Ba2MgH6 (space group Fm-3m), (111) surface, 13.8 Å film by TASK (remark: doubtful) → calculated minimum direct band gap 4.447 eV
C4NbSi2W (space group P3m1, No. 156) by DFT-HSE06 → DOS near E_F (about ±0.2 eV) 0.249 states/eV per atom
SrCoTeO5 (space group C2/c), (010) surface, 9.4 Å film by HISS → calculated bandgap 3.7 eV
AsBa2MgSb (space group Cmc2_1, No. 36) by HISS+SOC → calculated minimum direct band gap 1.809 eV, harmonic mean of the directional hole effective masses 0.324 m₀